orthorhombic Al6Ni3CoRu2 in Cmmm, No. 65; SevenNet-l3i5 (machine-learned potential) (remark: without LO-TO splitting); ω_max(Γ): 350 1/cm
trigonal ordered In0.5Al0.5P0.5Sb0.5 in P3m1, No. 156; PBE (remark: without LO-TO splitting); ω_max(Γ): 321 1/cm
orthorhombic TaHfSi in Ima2, No. 46; SevenNet-l3i5 (machine-learned potential) (remark: without LO-TO splitting); ω_max(Γ): 348 1/cm
Fe3Sn in Fm-3m; MACE-MPA-0 (machine-learned potential) (remark: without LO-TO splitting); ω_max(Γ): 225 1/cm
rhombohedral Al2Ru4NbTi in R-3m, No. 166; PET-OMat-S (machine-learned potential) (remark: without LO-TO splitting); ω_max(Γ): 306 1/cm
orthorhombic Ta6CN5 in Amm2, No. 38; MACE-MPA-0 (machine-learned potential) (remark: without LO-TO splitting); ω_max(Γ): 506 1/cm
orthorhombic Pb3SSeTe in Imm2, No. 44; PBE (remark: without LO-TO splitting); ω_max(Γ): 167 1/cm
tetragonal NiPtLaSi2 in I4mm, No. 107; PET-OMat-S (machine-learned potential) (remark: without LO-TO splitting); ω_max(Γ): 316 1/cm
orthorhombic ordered Cd0.4Zn0.6Se0.8Te0.2 in Imm2, No. 44; Stillinger-Weber (force field) (remark: without LO-TO splitting); ω_max(Γ): 323 1/cm
RhCo in P-6m2; PET-OMat-S (machine-learned potential) (remark: without LO-TO splitting); ω_max(Γ): 256 1/cm
AgCu3O2 in R-3m; PBEsol+U+D3 (remark: without LO-TO splitting); ω_max(Γ): 640 1/cm
TiSn2S6 in C2/m; PET-OMAD-S+D3(BJ) (machine-learned potential) (remark: without LO-TO splitting); ω_max(Γ): 355 1/cm
tetragonal AgCo in P4/nmm, No. 129; EAM (force field) (remark: without LO-TO splitting); ω_max(Γ): 257 1/cm
monoclinic Cu2PdPt in C2/m, No. 12; SevenNet-l3i5 (machine-learned potential) (remark: without LO-TO splitting); ω_max(Γ): 211 1/cm
tetragonal ZnPbPF in P4/nmm, No. 129; SevenNet-l3i5 (machine-learned potential) (remark: without LO-TO splitting); ω_max(Γ): 283 1/cm
CoAl2 in I4/mmm; PBE (remark: without LO-TO splitting); ω_max(Γ): 453 1/cm
rhombohedral ZnCuSe2 in R3m, No. 160; SevenNet-0 (machine-learned potential) (remark: without LO-TO splitting); ω_max(Γ): 191 1/cm
TaW2CN2 in Amm2; MACE-MPA-0 (machine-learned potential) (remark: without LO-TO splitting); ω_max(Γ): 536 1/cm
monoclinic ZnCdSb3I in Cc, No. 9; PET-MAD-S 1.6+D3(BJ) (machine-learned potential) (remark: without LO-TO splitting); ω_max(Γ): 199 1/cm
monoclinic PdTiSi2 in P21/m, No. 11; PBEsol (remark: without LO-TO splitting); ω_max(Γ): 450 1/cm
tetragonal Al2MnMo3 in P4mm, No. 99; PBEsol (remark: without LO-TO splitting); ω_max(Γ): 355 1/cm
orthorhombic NiPd2Co in Pmm2, No. 25; MACE-MPA-0 (machine-learned potential) (remark: without LO-TO splitting); ω_max(Γ): 222 1/cm
rhombohedral ordered In0.6Ga0.4As0.6Sb0.4 in R3m, No. 160; PET-OMat-S+D3(BJ) (machine-learned potential) (remark: without LO-TO splitting); ω_max(Γ): 247 1/cm
orthorhombic VTiGe2Si2 in F222, No. 22; PET-MAD-S 1.6 (machine-learned potential) (remark: without LO-TO splitting); ω_max(Γ): 370 1/cm
Cd2HgSeTe2 in P3m1; Stillinger-Weber (force field) (remark: without LO-TO splitting); ω_max(Γ): 238 1/cm
monoclinic Zn2Mg5O7 in C2/m, No. 12; PBEsol (remark: without LO-TO splitting); ω_max(Γ): 570 1/cm
W5Re2 in C2/m; PET-OMat-S (machine-learned potential) (remark: without LO-TO splitting); ω_max(Γ): 207 1/cm
tetragonal FeAgAs in P4/nmm, No. 129; MACE-MPA-0 (machine-learned potential) (remark: without LO-TO splitting); ω_max(Γ): 224 1/cm
AgCuBr2 in R3m; PET-OMat-S (machine-learned potential) (remark: without LO-TO splitting); ω_max(Γ): 159 1/cm
monoclinic ordered Sn0.5Ge0.5Bi2Te4 in Cm, No. 8; PET-OMAD-S+D3(BJ) (machine-learned potential) (remark: without LO-TO splitting); ω_max(Γ): 168 1/cm
CdHgZnTe3 in Imm2; PET-OMat-S (machine-learned potential) (remark: without LO-TO splitting); ω_max(Γ): 164 1/cm
GaAlAsSb in R3m; LDA (remark: without LO-TO splitting); ω_max(Γ): 330 1/cm